According to DFT (PBEsol), monoclinic MgAl<sub>2</sub>GeN<sub>4</sub> [Pm, No. 6] has a volume of 11.1 Å³/atom.
At the PET-OMat-S (machine-learned potential) level, cubic Fe<sub>2</sub>Pd [Fd-3m, No. 227] shows a lowest optical phonon frequency at Γ (imaginary shown as negative) of 103.2 cm-1.
According to DFT (r2SCAN), cubic Y<sub>2</sub>AuAg [Fm-3m, No. 225] has a ρ<sub>calc</sub> of 8.591 g/cm³, a mean distance to the closest neighbouring atom of 3.117 Å, an a of 7.199 Å and an Au-site bond length averaged over the 8 nearest neighbours of 3.117 Å.
According to hybrid DFT (HSE06), Zn2ZrTi [P4mm] has a calculated electronic band gap of 0.00 eV.
According to DFT (r2SCAN), rhombohedral InAl<sub>4</sub>P<sub>2</sub>Sb<sub>3</sub> [R3m, No. 160] (at p = 4 GPa) (remark: doubtful: two programs disagree under PBEsol) has a cell parameter along the c axis of 50.90 Å.
At the PET-OMat-S (machine-learned potential) level, orthorhombic palladium silicide [Immm, No. 71] shows a lowest optical phonon frequency at Γ (imaginary shown as negative) of 88.41 cm-1.
According to hybrid DFT (HSE06), rhombohedral CsRbSrTe<sub>2</sub>O<sub>8</sub> [R3m, No. 160] has a calculated electronic band gap of 4.64 eV.
At the DFT (LDA) level, ordered HgS0.25Se0.25Te0.5 [#160] shows a volume of 30.5 Å³/atom.
According to WC, cubic LaNiBi [F-43m, No. 216] (shear strain of +2.4% between the [001] and [110] directions) has a calculated minimum direct band gap of 0.539 eV.
According to DFT (LDA), In5N4 [R-3m] (remark: doubtful: it includes the strain energy of another functional's geometry) has a formation energy of 0.02 eV/atom.
At the DFT (PBEsol) level, monoclinic YTl<sub>2</sub>BiS<sub>4</sub> [P2/m, No. 10] shows a formation energy of -0.98 eV/atom.
At the HISS level, tetragonal CaZn<sub>4</sub>S<sub>5</sub> [I-4m2, No. 119] (at the lattice parameters of CaZn<sub>4</sub>Se<sub>5</sub>) shows a calculated minimum direct band gap of 3.174 eV.
According to PET-OMat-S (machine-learned potential), orthorhombic Co<sub>3</sub>NiCu<sub>2</sub>In<sub>2</sub> [Fmmm, No. 69] has a Debye temperature from elastic constants of 340.3 K.
According to DFT (PBEsol), rhombohedral Ge<sub>5</sub>SSe<sub>2</sub>Te<sub>2</sub> [R3m, No. 160] ((0001) in-plane biaxial strain of -1%) (remark: doubtful: the gap is so narrow that the bands may be crossed or inverted) has a calculated minimum direct band gap of 0.368 eV.
According to r2SCAN+D3(BJ)-ATM, brookite titanium dioxide (shear strain of +6.75% between the [100] and [001] directions) has a calculated minimum direct band gap of 2.751 eV. Experiment gives unstrained TiO2 (brookite, Pbca) a band gap of 3.0 eV.
At the DFT (r2SCAN) level, orthorhombic Ba<sub>2</sub>Sr<sub>2</sub>SSe<sub>3</sub> [Pmmm, No. 47] shows a formation energy of -2.37 eV/atom.
According to SevenNet-0+D3(BJ) (machine-learned potential), triclinic GaBrI<sub>2</sub> [P-1, No. 2] has a lowest optical phonon frequency at Γ (imaginary shown as negative) of 28.77 cm-1.
At the hybrid DFT (HSE06) level, K4SSe [R-3m] shows a calculated minimum direct band gap of 3.122 eV.
According to DFT (r2SCAN), Fe4HfSi3 [P4/mmm] (-3% biaxial strain in the (001) plane) has a lowest optical phonon frequency at Γ (imaginary shown as negative) of 176.1 cm-1.
According to DFT (PBEsol), PtSi4C4Sn [P3m1] (remark: without LO-TO splitting) has an ω<sub>max</sub>(Γ) of 892 cm-1.
According to HSE03, hexagonal ScInSe<sub>2</sub> [P6<sub>3</sub>/mmc, No. 194] has a lowest optical phonon frequency at Γ (imaginary shown as negative) of 35.97 cm-1.
At the hybrid DFT (HSE06) level, tetragonal WPtCu [P4/nmm, No. 129] shows an electronic density of states near the Fermi level (within about 0.2 eV) of 0.355 states/eV per atom.
According to PET-OMat-S (machine-learned potential), trigonal InAl<sub>3</sub>P<sub>2</sub>Sb<sub>2</sub> [P3m1, No. 156] has a B<sub>0</sub> of 56 GPa.
At the hybrid DFT (HSE06) level, rhombohedral Zn2KBO3Cl2 [R32] (+1.5% equibiaxial strain in (0001), other strain components zero) shows a mean distance to the closest neighbouring atom of 1.920 Å, a smallest first-neighbour distance of potassium of 3.268 Å and a largest K–ligand distance in the first coordination shell of 3.268 Å.
At the r2SCAN+SOC level, tetragonal HfNbSn [I4mm, No. 107] shows a volume of 20.3 Å³/atom.
According to DFT (r2SCAN), Ni3In2Se2 [R-3m] (at 16 GPa) has an electronic density of states near the Fermi level (within about 0.2 eV) of 0.448 states/eV per atom.
At the hybrid DFT (HSE06) level, Ba3BeN2O [P4/mmm] shows an elastic modulus C<sub>33</sub> of 142.1 GPa, an elastic modulus C<sub>44</sub> of 5.93 GPa and an isotropic Poisson ratio (VRH) of 0.373.
At the DFT (r2SCAN) level, monoclinic Bi<sub>2</sub>TlO<sub>4</sub>F [C2/m, No. 12] (remark: without LO-TO splitting) shows an ω<sub>max</sub>(Γ) of 480 cm-1.
At the hybrid DFT (HSE06) level, orthorhombic MgTiAg<sub>4</sub> [Cmmm, No. 65] shows a lowest optical phonon frequency at Γ (imaginary shown as negative) of 30.16 cm-1.
At the DFT (r2SCAN) level, tetragonal ordered AlP<sub>0.25</sub>As<sub>0.75</sub> [P-4m2, No. 115] shows a lowest optical phonon frequency at Γ (imaginary shown as negative) of 90.09 cm-1, a lattice thermal conductivity (κ<sub>xx</sub> + κ<sub>yy</sub> + κ<sub>zz</sub>)/3 at room temperature of 59.18 W/(m K), a κ<sub>L</sub> perpendicular to c at room temperature of 63.86 W/(m K), a c-axis lattice thermal conductivity at room temperature of 49.82 W/(m K) and an orientation-averaged phonon thermal conductivity at room temperature for isotopically pure material of 59.18 W/(m K).
At the DFT (PBEsol) level, cubic AgZnSn [F-43m, No. 216] shows a Debye temperature from elastic constants of 147.2 K.
According to Hartree-Fock, trigonal Ga<sub>2</sub>AlBAs<sub>4</sub> [P3m1, No. 156] has a volume of 21.4 Å³/atom.